Calculated properties

Task: estimate the result of a mean-field microkinetic model on optB88-vdW//rev-vdW-DF2 (worse than guessing on published processes) for thermal ALD of Mo5Si3 on Si-terminated Mo5Si3(110) from MoH2Cp2, then SiCl4, then H2 (doses: 10 Pa for 2 s then 100 Pa for 10 s then 100 Pa for 10 s, with 5 s purges) (remark: this model missed its lab check; the model has no sink for the precursor's carbon, so any that stays limits growth; some by-products' volatility is assumed; no growth of Mo5Si3; that may be false, as this functional puts deposition too far uphill).
Answer: net Mo deposition per ALD cycle at 100 °C 0.00 atoms/nm² and net Si deposition per ALD cycle at 100 °C 0.00 atoms/nm²